Relaxed structures from a DFT study of one Cl2 molecule in amorphous SiO2 with one OH group to six Si (modelled as Si36O75H6)

They can include metastable forms, forms that only their symmetry keeps from distorting, and reference structures, such as a clean host or a free molecule. Many lattices were held, and may come from another functional. Learned potentials proposed many of the starting structures, and made any amorphous part.

A cell of the film with one added Cl2 (2 Cl, 6 H, 75 O and 36 Si atoms), relaxed in r2SCAN+rVV10:
119
Lattice="12.0737 -0.1073 0.0112 -0.1102 12.2191 0.2477 0.0128 0.2441 11.6212" pbc="T T T"
O 5.646 4.121 0.22
Si 4.077 4.457 0.201
Si 11.995 3.474 0.33
O 10.535 4.139 0.25
O 5.128 8.605 0.609
O 11.84 1.924 0.707
O 7.68 2.507 0.68
Si 11.211 7.579 0.651
O 2.603 9.277 0.787
Si 7.33 0.943 0.912
Si 7.121 4.008 0.859
O 7.725 8.4 0.934
O 5.726 0.726 0.965
O 10.331 8.8 1.237
O 0.809 4.34 1.469
Si 4.007 9.215 1.585
O 3.46 4.256 1.682
O 3.247 0.692 1.839
H 0.082 5.965 1.825
O 11.796 6.759 1.932
O 10.265 12.146 1.876
Si 4.718 0.045 2.029
Si 11.452 1.054 2.015
Si 8.883 8.763 1.963
O 4.509 10.678 2.053
O 7.963 0.522 2.371
O 7.08 4.463 2.403
O 0.698 0.396 2.502
Si 2.073 4.076 2.492
O 8.534 10.217 2.548
O 3.784 8.277 2.877
Si 9.067 11.694 2.861
Si 2.117 0.994 2.952
O 1.974 2.599 3.115
O 8.906 7.654 3.142
H 0.738 7.82 3.078
O 10.854 2.038 3.161
O 5.265 0.39 3.504
O 1.941 5.166 3.649
O 1.2 8.445 3.669
Si 7.3 3.947 3.918
O 8.822 3.445 4.07
Si 2.735 8.322 4.126
O 6.279 2.738 4.19
O 2.492 0.304 4.347
Si 10.248 2.804 4.442
O 9.652 11.676 4.379
Si 5.702 1.35 4.725
Si 9.486 7.642 4.654
O 10.672 6.564 4.78
O 11.258 4 4.85
O 6.995 5.143 4.943
O 10.054 9.118 4.992
O 3.054 9.639 5.004
O 3.02 7.028 5.064
Si 2.256 5.616 5.188
Si 9.563 10.548 5.539
O 6.822 0.581 5.618
O 4.383 1.615 5.634
O 10.074 1.827 5.723
Si 11.348 5.399 5.666
O 8.3 7.296 5.687
O 5.487 10.469 5.659
Si 3.076 0.669 5.805
O 3.201 4.559 5.942
O 0.828 5.802 5.941
O 8.029 10.487 6.019
Si 7.253 6.161 6.165
Si 3.993 10.124 6.205
Si 6.677 11.273 6.393
O 1.913 1.49 6.551
O 5.857 6.848 6.583
H 2.889 4.035 6.691
O 3.403 11.518 6.797
O 10.462 10.88 6.855
O 10.563 5.305 7.079
H 0.325 10.445 7.11
Si 10.156 1.92 7.339
O 4.202 8.943 7.289
O 7.92 5.369 7.424
O 11.716 2.138 7.735
Si 5.319 7.851 7.735
O 1.048 10.521 7.749
Si 1.198 1.874 7.938
O 9.274 3.16 7.882
O 9.55 0.578 8.013
Si 9.323 4.777 7.97
O 6.512 11.227 8.02
O 6.661 8.639 8.224
Si 9.935 11.256 8.372
O 2.004 3.177 8.476
Cl 6.173 2.245 8.824
O 1.317 0.618 8.939
O 4.578 6.959 8.851
Si 7.164 10.017 8.896
O 8.773 10.247 8.858
Si 0.722 11.282 9.141
Cl 4.61 1.102 9.26
O 2.316 5.68 9.277
O 11.182 11.129 9.378
O 9.561 5.206 9.501
Si 2.074 4.153 9.758
Si 3.353 6.798 9.871
O 2.628 8.209 10.099
O 1.518 10.585 10.338
O 0.65 4.011 10.515
O 6.718 9.994 10.467
O 6.634 7.354 10.614
O 3.281 3.744 10.774
H 7.082 6.582 10.999
Si 9.622 5.448 11.083
Si 1.786 9.185 11.071
O 7.987 0.303 11.346
O 3.851 6.223 11.314
H 7.385 11.757 11.256
O 10.232 6.912 11.36
O 0.367 8.479 11.374
Si 6.551 8.7 11.482
O 8.111 5.285 11.675

A cell of the film with one added Cl2 (2 Cl, 6 H, 75 O and 36 Si atoms), relaxed in r2SCAN+rVV10:
119
Lattice="12.0737 -0.1073 0.0112 -0.1102 12.2191 0.2477 0.0128 0.2441 11.6212" pbc="T T T"
O 5.699 4.114 0.192
O 10.576 4.106 0.213
Si 4.125 4.413 0.18
Si 12.033 3.441 0.312
O 5.169 8.573 0.633
O 11.864 1.892 0.689
O 7.715 2.508 0.678
Si 11.249 7.537 0.726
O 2.681 9.386 0.78
Si 7.305 0.957 0.894
Si 7.164 4.012 0.855
O 7.772 8.38 0.912
O 5.692 0.795 0.967
O 10.362 8.763 1.291
O 0.842 4.302 1.457
O 3.495 4.158 1.645
Si 4.067 9.239 1.595
O 3.213 0.596 1.833
O 10.232 12.143 1.84
H 0.074 5.901 1.89
Si 4.724 0.054 2.031
Si 11.434 1.032 1.991
O 11.765 6.683 2.014
Si 8.897 8.747 1.977
O 4.634 10.68 2.065
O 7.92 0.5 2.348
O 7.086 4.464 2.4
O 0.661 0.356 2.502
Si 2.11 4.018 2.468
O 8.532 10.208 2.535
Si 9.041 11.695 2.836
Si 2.091 0.934 2.944
O 3.793 8.305 2.881
O 10.827 2.018 3.127
O 1.984 2.545 3.098
H 0.722 7.796 3.107
O 8.886 7.656 3.172
O 5.234 0.438 3.509
O 2.017 5.119 3.617
O 1.2 8.465 3.634
Si 7.276 3.953 3.923
O 8.764 3.361 4.069
Si 2.727 8.333 4.116
O 6.196 2.799 4.217
O 2.453 0.258 4.35
Si 10.233 2.803 4.402
O 9.616 11.718 4.357
Si 5.639 1.396 4.74
O 11.212 4.057 4.686
Si 9.476 7.684 4.682
O 10.689 6.641 4.825
O 7.037 5.17 4.94
O 2.994 7.028 5.042
O 10.014 9.176 4.984
O 3.042 9.641 5.011
Si 2.275 5.593 5.158
Si 9.533 10.607 5.532
O 6.756 0.637 5.646
O 4.305 1.633 5.633
Si 11.333 5.388 5.604
O 10.141 1.881 5.73
O 8.293 7.336 5.717
O 5.465 10.497 5.672
Si 3.019 0.655 5.804
O 0.825 5.723 5.876
O 3.243 4.59 5.957
O 8.004 10.564 6.034
Si 7.258 6.183 6.176
Si 3.974 10.132 6.214
Si 6.637 11.324 6.411
O 1.843 1.468 6.542
H 2.91 3.998 6.643
O 5.851 6.857 6.586
O 10.446 10.945 6.836
O 3.38 11.523 6.814
O 10.534 5.186 6.992
H 0.275 10.454 7.119
O 4.188 8.944 7.29
Si 10.15 1.952 7.35
O 7.916 5.4 7.442
Si 5.318 7.864 7.736
O 1.013 10.55 7.74
O 11.699 2.16 7.801
O 9.227 3.153 7.901
O 9.513 0.61 7.993
Si 1.181 1.869 7.953
Si 9.311 4.766 7.96
O 6.464 11.262 8.04
O 6.653 8.669 8.214
Cl 10.536 8.085 8.359
Si 9.917 11.3 8.357
O 2.037 3.164 8.451
Cl 0.171 7.215 8.597
O 8.745 10.292 8.835
O 4.597 6.975 8.869
Si 7.139 10.049 8.896
O 1.324 0.617 8.956
Si 0.697 11.29 9.146
O 2.351 5.683 9.291
O 11.155 11.189 9.373
O 9.599 5.21 9.483
Si 2.125 4.134 9.737
Si 3.393 6.8 9.908
O 2.679 8.209 10.174
O 1.456 10.545 10.336
O 0.714 3.975 10.51
O 6.72 9.994 10.475
O 6.666 7.349 10.598
O 3.359 3.719 10.713
H 7.125 6.582 10.977
Si 9.672 5.438 11.069
Si 1.818 9.198 11.121
O 7.927 0.321 11.309
O 3.882 6.19 11.335
H 7.356 11.736 11.268
O 10.3 6.889 11.384
O 0.455 8.449 11.536
Si 6.581 8.687 11.481
O 8.164 5.285 11.678

A cell of the film with one added Cl2 (2 Cl, 6 H, 75 O and 36 Si atoms), relaxed in r2SCAN+rVV10:
119
Lattice="12.0737 -0.1073 0.0112 -0.1102 12.2191 0.2477 0.0128 0.2441 11.6212" pbc="T T T"
O 10.634 3.994 0.237
O 5.775 4.062 0.171
Si 4.193 4.333 0.16
Si 0.027 3.459 0.322
O 2.877 9.409 0.61
O 11.945 1.797 0.71
O 7.768 2.437 0.687
O 5.318 8.404 0.684
Si 11.366 7.353 0.826
O 7.929 8.245 0.826
Si 7.311 0.896 0.871
Si 7.227 3.947 0.86
O 5.694 0.792 0.989
O 10.495 8.628 1.324
O 0.921 4.194 1.479
Si 4.187 9.178 1.52
O 3.579 4.073 1.633
O 3.224 0.36 1.844
O 10.257 12.069 1.799
Si 9.003 8.623 1.945
Si 11.475 0.93 1.988
H 0.091 5.709 2.002
O 4.818 10.593 2.002
O 11.66 6.425 2.107
O 7.924 0.367 2.299
Si 4.669 12.172 2.277
O 7.119 4.381 2.412
O 0.684 0.202 2.498
Si 2.201 3.896 2.461
O 8.603 10.092 2.467
O 3.723 8.31 2.801
Si 9.066 11.59 2.781
Si 2.121 0.79 2.939
O 2.067 2.399 3.032
H 0.994 10.001 3.037
O 10.888 1.898 3.147
O 8.933 7.559 3.167
O 1.165 9.073 3.24
O 5.234 0.341 3.525
O 2.138 4.934 3.658
Si 7.277 3.811 3.917
Si 2.557 8.588 3.907
O 8.697 3.072 4.034
O 6.107 2.744 4.201
O 9.636 11.638 4.305
O 2.425 0.15 4.373
Si 10.215 2.674 4.39
O 11.064 4.024 4.61
Si 5.593 1.331 4.749
Si 9.508 7.608 4.683
O 2.325 7.261 4.757
O 10.747 6.615 4.911
O 3.106 9.715 4.915
O 7.128 5.018 4.972
O 10.002 9.116 4.975
Si 2.201 5.698 5.084
Si 9.545 10.557 5.506
O 4.251 1.561 5.625
Si 11.312 5.276 5.603
O 6.722 0.614 5.679
O 8.303 7.248 5.699
O 5.507 10.443 5.68
Si 2.988 0.559 5.831
O 10.2 1.803 5.754
O 0.815 5.448 5.875
O 3.401 5.162 6.012
H 4.264 5.599 6.027
O 8.025 10.564 6.025
Si 7.314 6.072 6.179
Si 4.007 10.077 6.178
Si 6.653 11.296 6.426
O 5.854 6.71 6.54
O 1.786 1.317 6.571
O 10.47 10.886 6.802
O 3.404 11.438 6.837
O 10.535 5.064 7
H 0.264 10.359 7.111
O 4.181 8.798 7.16
Si 10.155 1.855 7.376
O 7.942 5.337 7.484
Si 5.324 7.764 7.679
O 1 10.429 7.738
O 11.689 2.02 7.885
O 9.221 3.054 7.918
O 9.469 0.509 7.966
Si 1.181 1.734 8.005
Si 9.331 4.666 7.994
O 6.646 8.586 8.139
O 6.476 11.187 8.052
Si 9.906 11.211 8.319
Cl 10.568 7.991 8.354
O 2.055 2.99 8.515
Cl 0.199 7.11 8.585
O 4.624 6.88 8.819
O 8.755 10.166 8.773
Si 7.151 9.944 8.864
O 1.338 0.46 8.99
Si 0.667 11.154 9.15
O 2.397 5.562 9.268
O 11.125 11.108 9.351
O 9.642 5.105 9.51
Si 2.177 4.016 9.735
Si 3.425 6.687 9.869
O 2.719 8.104 10.116
O 6.752 9.859 10.444
O 1.321 10.339 10.35
O 0.776 3.905 10.537
O 6.743 7.228 10.538
O 3.427 3.625 10.709
H 7.195 6.451 10.907
Si 9.759 5.355 11.095
Si 1.882 9.058 11.12
O 7.882 0.277 11.249
H 7.328 11.672 11.241
O 3.939 6.105 11.3
O 10.43 6.793 11.372
Si 6.689 8.547 11.452
O 8.248 5.222 11.715
O 0.666 8.202 11.736

A cell of the film with one added Cl2 (2 Cl, 6 H, 75 O and 36 Si atoms), relaxed in r2SCAN+rVV10:
119
Lattice="12.0737 -0.1073 0.0112 -0.1102 12.2191 0.2477 0.0128 0.2441 11.6212" pbc="T T T"
O 8.13 5.104 0.132
O 5.647 4.26 0.241
Si 4.059 4.494 0.216
O 0.593 7.979 0.17
O 10.521 4.103 0.271
Si 11.989 3.457 0.35
O 2.858 9.401 0.519
O 11.832 1.902 0.719
O 7.611 2.571 0.716
O 7.909 8.336 0.737
O 5.298 8.425 0.681
Si 7.13 1.036 0.855
Si 7.107 4.094 0.901
Si 11.28 7.423 0.856
O 5.513 0.941 0.98
O 10.44 8.722 1.35
O 0.811 4.285 1.504
Si 4.154 9.235 1.458
O 10.199 0.026 1.551
O 3.465 4.292 1.709
O 3.068 0.302 1.829
Si 8.922 8.724 1.906
O 4.783 10.673 1.877
Si 4.649 0.006 1.984
Si 11.343 1.058 2.004
H -0.04 5.766 2.035
O 11.514 6.474 2.135
O 7.739 0.438 2.256
O 8.499 10.195 2.403
O 0.523 0.281 2.498
Si 2.085 3.968 2.487
O 7.056 4.508 2.459
O 3.704 8.424 2.776
Si 8.909 11.699 2.754
Si 1.987 0.819 2.909
O 2.018 2.429 2.937
O 8.804 7.663 3.128
H 0.823 9.953 3.149
O 10.819 2.055 3.174
O 1.116 9.035 3.184
O 5.097 0.376 3.488
O 1.937 4.888 3.769
Si 7.183 3.882 3.943
Si 2.522 8.627 3.872
O 6.021 2.781 4.13
O 8.621 3.178 4.092
O 9.473 11.73 4.281
O 2.26 0.217 4.367
Si 10.138 2.775 4.45
Si 9.362 7.696 4.649
Si 5.473 1.386 4.692
O 2.403 7.267 4.692
O 10.976 4.108 4.794
O 10.598 6.701 4.888
O 2.966 9.782 4.902
O 6.978 5.048 5.03
O 9.864 9.203 4.953
Si 2.12 5.752 5.121
Si 9.405 10.645 5.485
O 6.592 0.683 5.643
O 4.123 1.63 5.551
O 8.148 7.327 5.648
Si 11.221 5.442 5.679
O 5.37 10.516 5.666
Si 2.865 0.637 5.802
O 10.126 1.821 5.759
O 0.723 5.693 5.929
O 3.316 5.182 6.043
O 7.888 10.636 6.007
H 4.156 5.669 6.075
Si 7.191 6.147 6.19
Si 3.872 10.149 6.164
Si 6.517 11.372 6.406
O 1.698 1.413 6.576
O 5.728 6.776 6.552
O 10.338 10.973 6.778
O 3.266 11.513 6.815
O 10.502 5.356 7.122
O 4.048 8.871 7.145
H 0.199 10.363 7.099
Si 10.093 1.939 7.379
O 7.879 5.465 7.492
Si 5.198 7.849 7.673
O 9.217 3.208 7.845
O 0.891 10.365 7.775
O 11.619 2.09 7.905
O 9.389 0.611 7.997
Si 1.099 1.766 8.029
Cl 5.163 3.514 7.988
Si 9.271 4.816 8.014
O 6.353 11.278 8.033
O 6.519 8.683 8.104
Si 9.786 11.29 8.301
O 1.985 2.971 8.619
O 8.636 10.249 8.745
O 4.503 6.979 8.823
Si 7.035 10.031 8.834
O 1.23 0.451 8.956
Cl 6.294 2.359 9.15
O 2.321 5.563 9.223
Si 0.545 11.154 9.152
O 11.004 11.121 9.324
O 9.517 5.204 9.551
Si 2.083 4.061 9.784
Si 3.266 6.746 9.82
O 2.484 8.136 9.999
O 6.639 9.943 10.414
O 1.166 10.383 10.397
O 6.697 7.314 10.462
O 0.656 4.015 10.552
O 3.29 3.717 10.831
H 7.101 6.517 10.843
Si 9.651 5.467 11.129
Si 1.776 9.084 11.1
O 7.671 0.477 11.173
H 7.166 11.837 11.2
O 3.772 6.237 11.286
O 10.346 6.9 11.372
Si 6.638 8.615 11.401

A cell of the film (6 H, 75 O and 36 Si atoms), relaxed in r2SCAN+rVV10:
117
Lattice="12.0737 -0.1073 0.0112 -0.1102 12.2191 0.2477 0.0128 0.2441 11.6212" pbc="T T T"
O 5.784 4.226 0.245
Si 4.187 4.405 0.22
O 8.269 5.071 0.204
O 0.725 7.944 0.242
O 10.68 4.097 0.253
Si 0.05 3.52 0.385
O 3.055 9.302 0.417
O 7.737 2.519 0.689
O 8.078 8.352 0.69
O 11.91 1.876 0.807
Si 7.232 0.991 0.867
Si 7.234 4.037 0.923
Si 11.396 7.413 0.907
O 5.476 8.389 0.862
O 5.609 0.947 0.979
O 10.563 8.712 1.415
Si 4.253 9.224 1.483
O 10.282 -0.013 1.624
O 0.935 4.256 1.552
O 3.589 4.15 1.704
O 3.14 0.354 1.813
Si 9.026 8.718 1.918
O 4.834 10.694 1.855
Si 4.716 0.025 1.969
Si 11.419 1.023 2.081
H 0.09 5.763 2.076
O 11.62 6.455 2.182
O 7.811 0.43 2.3
O 8.569 10.173 2.434
Si 2.215 3.921 2.527
O 7.143 4.404 2.49
O 0.603 0.251 2.579
O 3.72 8.487 2.817
Si 8.966 11.676 2.805
Si 2.08 0.794 2.947
O 1.352 9.597 2.905
O 2.08 2.402 3.037
O 8.862 7.647 3.13
H 0.821 10.337 3.218
O 10.883 1.998 3.256
O 5.149 0.375 3.483
O 2.172 4.868 3.797
Si 2.436 8.776 3.772
Si 7.249 3.818 3.99
O 6.069 2.748 4.223
O 8.665 3.083 4.165
O 1.854 7.374 4.269
O 9.489 11.701 4.349
O 2.403 0.131 4.371
Si 10.19 2.716 4.523
Si 5.538 1.324 4.728
Si 9.42 7.67 4.651
O 11.003 4.071 4.825
O 10.639 6.66 4.886
O 7.064 5.023 5.041
Si 2.066 5.954 4.989
O 9.941 9.171 4.965
O 2.912 9.603 5.064
Si 9.425 10.587 5.525
O 6.66 0.57 5.633
O 4.21 1.545 5.633
Si 11.258 5.412 5.689
O 8.222 7.301 5.667
O 5.358 10.436 5.661
Si 2.938 0.555 5.836
O 10.199 1.79 5.849
H 4.236 6.006 5.794
O 0.762 5.669 5.892
O 3.303 5.865 6.004
O 7.897 10.501 6.015
Si 7.276 6.115 6.208
Si 3.886 10.051 6.24
Si 6.533 11.258 6.402
O 1.741 1.332 6.567
O 5.824 6.755 6.568
O 10.335 10.925 6.828
O 3.301 11.433 6.874
O 10.564 5.33 7.145
H 0.216 10.249 7.108
O 4.132 8.822 7.261
Si 10.183 1.912 7.468
O 7.946 5.413 7.509
Si 5.281 7.774 7.73
O 0.924 10.261 7.767
O 9.306 3.18 7.947
Si 1.184 1.683 8.041
O 11.719 2.072 7.965
O 6.363 11.186 8.03
O 9.494 0.584 8.096
Si 9.346 4.796 8.058
O 6.609 8.599 8.167
Si 9.833 11.246 8.367
O 2.133 2.84 8.635
O 8.657 10.241 8.818
O 1.286 0.35 8.941
O 4.614 6.875 8.873
Si 7.063 9.978 8.877
O 2.435 5.432 9.222
Si 0.607 11.051 9.15
O 11.069 11.014 9.357
O 9.592 5.233 9.583
Si 2.234 3.934 9.799
Si 3.347 6.634 9.829
O 2.519 8 9.98
O 1.268 10.287 10.378
O 6.64 9.893 10.453
O 0.835 3.874 10.611
O 6.743 7.261 10.557
O 3.482 3.614 10.803
H 7.181 6.48 10.931
Si 1.893 8.999 11.088
O 7.787 0.359 11.248
Si 9.773 5.464 11.164
O 3.835 6.143 11.312
H 7.233 11.748 11.261
O 10.46 6.899 11.417
Si 6.73 8.585 11.465

A cell of the film with one added Cl2 (2 Cl, 6 H, 75 O and 36 Si atoms), relaxed in r2SCAN+rVV10:
119
Lattice="11.9688 -0.2539 -0.1469 -0.2523 11.9555 0.0988 -0.1467 0.0987 11.6706" pbc="T T T"
Si 11.291 1.604 -0.041
O 7.783 3.185 0.042
O 10.844 10.004 -0.019
O 3.491 0.867 0.055
O 5.178 3.304 0.327
Si 8.052 4.787 0.259
O 0.906 1.612 0.385
Si -0.012 4.671 0.371
Si 4.973 9.15 0.361
O 6.613 5.493 0.502
O 4.881 10.771 0.629
Si 5.145 4.853 0.812
O 10.568 1.164 1.332
O 8.869 8.802 1.321
O 9.031 5.108 1.514
O 5.419 8.402 1.709
O 11.59 4.326 1.81
H 5.635 0.023 2.22
H 6.167 8.681 2.257
O 4.811 4.902 2.367
O 5.454 0.914 2.55
Si 10.142 4.564 2.534
Si 10.848 0.18 2.586
O 9.505 10.965 2.668
O 0.087 11.704 2.744
Si 9.116 9.404 2.807
O 2.878 0.328 2.892
O 9.527 3.226 3.217
Si 4.161 1.134 3.502
O 3.912 2.723 3.643
H 10.301 7.627 3.596
O 10.268 8.598 3.595
O 7.69 9.405 3.613
Si 1.407 11.434 3.626
Si 4.586 4.202 3.798
O 10.488 5.603 3.755
O 1.744 9.837 3.824
O 10.651 1.017 3.991
Si 10.123 2.463 4.518
O 6.033 4.137 4.511
O 3.565 5.181 4.564
O 1.018 5.631 4.802
O 1.373 0.062 5.013
O 4.396 0.498 4.992
Si 11.459 5.085 4.986
O 4.072 9.756 4.969
O 11.264 3.465 5.11
Si 2.56 9.192 5.101
Si 7.583 10.066 5.114
H 9.254 11.66 5.103
O 2.594 7.595 5.246
O 6.313 11.047 5.192
H 6.194 3.746 5.382
Si 2.473 5.981 5.405
O 8.926 10.854 5.521
Si 4.766 11.062 5.63
O 9.035 2.212 5.696
O 7.417 8.885 6.194
O 11.032 5.904 6.308
O 1.884 9.861 6.451
Si 1.015 11.248 6.521
O 11.457 10.59 6.64
O 2.587 5.457 6.944
Cl 5.533 6.521 6.937
Si 8.599 2.875 7.121
O 7 3.185 7.09
O 8.566 6.687 7.065
O 4.514 10.951 7.221
O 9.38 4.243 7.362
Si 9.849 5.77 7.404
Si 8.234 8.23 7.411
O 1.858 3.008 7.474
O 4.432 3.558 7.543
O 1.788 0.318 7.553
O 9.677 8.922 7.609
Si 2.944 4.159 7.848
Si 10.555 10.214 7.915
O 5.651 1.218 8.021
O 11.612 1.508 8.044
Cl 4.393 7.756 8.019
Si 5.76 2.814 8.085
Si 1.27 1.703 8.215
O 9.627 11.459 8.347
O 8.989 1.911 8.363
H 2.144 9.209 8.372
Si 5.124 11.646 8.534
Si 10.248 0.98 8.769
O 10.444 6.178 8.844
O 7.394 8.387 8.781
O 6.483 10.876 8.948
O 11.574 9.913 9.136
O 2.628 9.214 9.212
O 2.856 4.502 9.425
O 6.1 3.251 9.598
O 1.845 1.724 9.715
Si 6.966 9.58 9.787
O 4.139 11.627 9.82
O 2.029 6.826 10.21
O 10.523 0.907 10.365
Si 9.982 6.361 10.375
Si 2.224 8.384 10.55
O 8.636 5.488 10.62
Si 2.545 5.402 10.73
O 9.678 7.893 10.72
O 8.241 10.054 10.669
O 5.829 9.021 10.778
Si 0.032 10.213 10.839
Si 1.845 0.958 11.132
Si 6.214 2.728 11.133
O 1.082 11.399 11.073
Si 4.675 0.181 11.241
O 5.997 1.131 11.219
O 10.988 3.269 11.247
O 0.806 8.847 11.18
O 11.193 5.881 11.318
Si 9.328 9.236 11.53
O 3.866 5.681 11.608
O 3.382 8.668 11.627
O 1.414 4.706 11.682

A cell of the film with one added Cl2 (2 Cl, 6 H, 75 O and 36 Si atoms), relaxed in r2SCAN+rVV10:
119
Lattice="11.9688 -0.2539 -0.1469 -0.2523 11.9555 0.0988 -0.1467 0.0987 11.6706" pbc="T T T"
Si 11.282 1.563 -0.043
O 3.99 5.587 0
O 10.897 9.94 -0.03
O 3.472 0.844 0.076
O 7.763 3.166 0.077
O 5.159 3.306 0.344
Si 8.043 4.766 0.291
Si 4.99 9.157 0.333
O 0.896 1.575 0.385
Si -0.016 4.633 0.355
O 6.608 5.478 0.547
O 4.879 10.767 0.67
Si 5.134 4.848 0.853
O 8.807 8.851 1.243
O 10.558 1.12 1.33
O 9.034 5.082 1.538
O 5.376 8.355 1.673
O 11.593 4.292 1.799
Cl 2.074 7.018 2.03
H 5.66 0.103 2.281
H 6.076 8.655 2.27
O 4.789 4.904 2.407
Cl 0.312 7.834 2.448
Si 10.155 4.523 2.541
Si 10.863 0.152 2.591
O 5.471 0.989 2.621
Si 9.033 9.393 2.749
O 9.546 10.914 2.671
O 0.115 11.706 2.751
O 2.879 0.444 2.921
O 9.547 3.179 3.22
O 7.6 9.453 3.538
Si 4.174 1.191 3.572
O 10.099 8.477 3.552
Si 1.437 11.509 3.648
H 10.002 7.516 3.665
O 3.938 2.773 3.776
O 10.481 5.541 3.782
O 1.842 9.934 3.847
Si 4.611 4.257 3.87
O 10.656 0.98 3.999
Si 10.134 2.428 4.532
O 6.079 4.206 4.535
O 3.615 5.259 4.645
O 1.033 5.596 4.91
O 1.36 0.122 5.03
O 4.379 0.479 5.033
Si 11.455 5.059 5.021
O 4.138 9.726 5.008
O 11.266 3.434 5.14
Si 2.6 9.235 5.12
Si 7.554 10.052 5.072
H 9.258 11.607 5.104
O 6.334 11.086 5.222
O 2.564 7.641 5.3
H 6.244 3.861 5.425
Si 2.484 6.026 5.47
O 8.935 10.774 5.472
O 9.045 2.163 5.708
Si 4.788 11.059 5.664
O 7.376 8.819 6.095
O 10.979 5.916 6.304
O 1.927 9.928 6.455
Si 1.014 11.285 6.527
O 11.468 10.558 6.605
O 2.658 5.55 7.024
Si 8.598 2.848 7.12
O 7 3.128 7.095
O 8.49 6.678 7.088
O 9.342 4.24 7.318
O 4.546 10.916 7.253
Si 9.792 5.768 7.394
Si 8.175 8.237 7.366
O 1.908 3.055 7.485
O 4.49 3.659 7.529
O 1.757 0.356 7.568
O 9.609 8.947 7.572
Si 2.994 4.208 7.876
Si 10.531 10.216 7.867
O 5.521 1.243 8.037
O 11.629 1.586 8.07
Si 5.753 2.824 8.096
Si 1.287 1.76 8.227
H 2.261 9.148 8.204
O 9.653 11.509 8.259
O 9.004 1.932 8.391
Si 5.099 11.66 8.563
O 7.285 8.447 8.697
Si 10.271 0.998 8.762
O 10.395 6.151 8.833
O 6.503 10.972 8.979
O 2.703 9.143 9.064
O 11.518 9.896 9.102
O 2.937 4.473 9.466
O 6.105 3.239 9.614
O 1.871 1.763 9.725
Si 6.995 9.64 9.755
O 4.126 11.594 9.855
O 2.077 6.794 10.156
O 10.528 0.861 10.357
Si 9.961 6.32 10.373
Si 2.285 8.371 10.41
O 8.344 10.066 10.543
O 8.615 5.455 10.641
Si 2.556 5.386 10.743
O 9.659 7.851 10.715
O 5.923 9.085 10.809
Si 0.056 10.187 10.779
O 1.078 11.402 10.989
Si 1.842 0.951 11.118
O 0.868 8.835 11.051
O 5.973 1.127 11.243
Si 6.196 2.722 11.154
O 10.972 3.227 11.248
Si 4.66 0.165 11.271
O 11.187 5.834 11.289
O 3.441 8.692 11.482
Si 9.354 9.227 11.477
O 1.4 4.655 11.634

A cell of the film with one added Cl2 (2 Cl, 6 H, 75 O and 36 Si atoms), relaxed in r2SCAN+rVV10:
119
Lattice="11.9688 -0.2539 -0.1469 -0.2523 11.9555 0.0988 -0.1467 0.0987 11.6706" pbc="T T T"
Si 11.372 1.637 -0.073
O 10.844 9.944 0.002
O 3.518 0.849 0.098
O 7.788 3.15 0.125
O 0.991 1.676 0.329
O 5.172 3.289 0.253
Si -0.003 4.715 0.336
Si 8.043 4.756 0.316
Si 4.956 9.144 0.367
O 6.609 5.449 0.608
O 4.897 10.755 0.697
Si 5.124 4.81 0.822
O 10.67 1.209 1.308
O 8.792 8.924 1.345
O 9.07 5.108 1.519
O 5.394 8.34 1.686
O 11.629 4.361 1.782
H 5.647 -0.027 2.263
H 6.116 8.633 2.257
O 4.696 4.79 2.357
Si 10.198 4.585 2.529
Si 10.914 0.227 2.574
O 5.426 0.858 2.586
O 9.465 11.12 2.644
O 0.079 11.6 2.691
O 2.888 0.112 2.843
Si 9.064 9.57 2.813
O 9.593 3.263 3.247
Si 4.076 1.035 3.466
O 3.678 2.599 3.492
H 10.27 7.813 3.602
O 10.232 8.781 3.605
O 7.656 9.6 3.644
Si 1.385 11.268 3.573
Si 4.43 4.022 3.747
O 10.527 5.659 3.723
O 1.737 9.67 3.789
O 10.88 1.125 3.944
Cl 7.611 6.406 3.964
O 5.868 3.772 4.429
Si 10.246 2.494 4.519
O 3.443 4.98 4.59
Cl 5.829 7.005 4.582
O 0.996 5.797 4.939
O 4.086 9.802 4.936
O 4.295 0.518 5.01
Si 11.43 5.195 5.021
Si 2.62 9.125 5.066
O 1.108 11.861 5.054
O 11.294 3.569 5.16
O 2.837 7.536 5.236
Si 7.556 10.223 5.154
O 6.274 11.183 5.289
H 6.033 3.551 5.354
Si 2.513 5.951 5.448
H 9.101 0.069 5.509
O 8.887 11.062 5.51
O 9.166 2.133 5.697
Si 4.713 11.111 5.663
O 7.418 9.004 6.196
O 10.9 6.032 6.292
O 1.906 9.75 6.417
Si 1.027 11.138 6.486
O 11.481 10.467 6.641
O 7.039 3.003 7.048
O 2.688 5.487 7.002
Si 8.653 2.849 7.084
O 8.418 6.744 7.091
O 9.283 4.302 7.235
O 4.452 10.922 7.249
Si 9.717 5.832 7.378
Si 8.164 8.302 7.424
O 1.821 0.254 7.466
O 2.037 2.95 7.454
O 4.575 3.689 7.585
O 9.616 8.953 7.684
Si 3.042 4.161 7.875
Si 10.559 10.215 7.929
O 5.466 1.223 8.046
O 11.734 1.531 8.015
Si 5.812 2.782 8.096
Si 1.389 1.648 8.166
H 2.296 9.123 8.268
O 9.688 11.529 8.277
O 9.13 1.991 8.367
Si 5.049 11.636 8.564
Si 10.366 1.019 8.742
O 10.308 6.19 8.833
O 7.27 8.436 8.756
O 6.46 10.941 8.952
O 2.639 9.251 9.164
O 11.552 9.95 9.17
O 2.879 4.456 9.454
O 6.253 3.178 9.593
O 1.962 1.601 9.665
Si 6.938 9.637 9.787
O 4.126 11.57 9.889
O 2.116 6.836 10.116
O 10.63 0.911 10.336
Si 9.897 6.351 10.382
Si 2.251 8.402 10.475
O 8.58 5.441 10.645
O 8.252 10.084 10.624
Si 2.578 5.425 10.713
O 9.556 7.862 10.783
O 5.823 9.065 10.788
Si 0.037 10.189 10.863
Si 1.895 0.924 11.126
Si 6.254 2.69 11.145
O 0.816 8.809 11.123
O 6.021 1.097 11.245
O 11.029 3.295 11.209
O 1.077 11.376 11.151
Si 4.695 0.154 11.295
O 11.16 5.898 11.271
Si 9.286 9.251 11.546
O 3.895 5.695 11.601
O 3.366 8.696 11.601
O 1.424 4.788 11.669
